In3GaSb2P2 (space group Amm2, #38) by WC (remark: doubtful: it includes the strain energy of another functional's geometry) -> energy of mixing from In3GaSb4 and In3GaP4 in the Amm2 structure 53.21 meV/atom